Computed values

compound; system; theory; remark; removal energy of the most easily removed site found, with surface species providing any ligands [eV]
Ge(110) surface with each top-layer Ge bonded to one H, after 26.5 O/nm² are adsorbed; removal of one surface atom as GeO(g), 1.36 nm² slab cell; RPBE//r2SCAN+rVV10; "not checked against measurements; a rebuilt layer, which a real surface needn't reach; an upper bound"; 0.96